Computed values

Task: estimate the LDA result for Cl6 In2 K1 Y1 [R3, rhombohedral] (R3 ordering, 40% unlike pairs) (remark: doubtful: a label or description may not fit the structure that was computed).
Answer: calculated band gap 3.05 eV

Q: What does MS2 give for As2 B5 P1 Sb2 [Imm2, orthorhombic]?
A: The heat of formation is 0.07 eV atom⁻¹.

Task: estimate the PET-MAD-S 1.6+D3(BJ) (machine-learned potential) result for Ag1 Cu1 Ga2 Se1 Te3 [P1, triclinic] (P1 ordering, 50% unlike pairs).
Answer: relative energy taking the P1 atomic ordering with 67% unlike-species pairs as zero 42.09 meV/atom

Task: estimate the rev-vdW-DF2 result for Br1 I1 O1 Y2 [C2/m, monoclinic] (remark: doubtful: the gap is so narrow that the bands may be crossed or inverted).
Answer: calculated lowest direct band-gap energy E_dir 0.095 eV

Q: What does HSE06 give for ZrTiFe2Ir2Ga2 [P-4m2] (P-4m2 order with 100% unlike pairs)?
A: The calculated band gap is 1.28 eV.

Q: What does SevenNet-l3i5 (machine-learned potential) give for Co1 Fe4 Ir1 Si2 [P-4m2, tetragonal]?
A: The G_VRH is 51.72 GPa, the Young's modulus (Voigt–Reuss–Hill average) is 146.0 GPa, the elastic stiffness constant C11 is 396.9 GPa, the elastic stiffness constant C12 is 170.8 GPa, the elastic stiffness constant C13 is 264.9 GPa and the elastic stiffness constant C33 is 277.7 GPa.

Task: estimate the r²SCAN result for CaNb2In4 [I4/mmm].
Answer: ρ 7.294 g cm⁻³, mean NN distance 2.982 angstrom, a-axis lattice constant 7.355 angstrom, lattice parameter c 5.767 angstrom and mean distance d_avg of the 10 nearest atoms from the Nb site 2.985 angstrom

Task: estimate the rev-vdW-DF2 result for Ga7AlTeSe7 [P3m1] (-0.5% uniaxial strain along [1-100]).
Answer: strain energy per atom 0.186 meV/atom and longitudinal stress in uniaxial tension (+) or compression (−) -0.403 GPa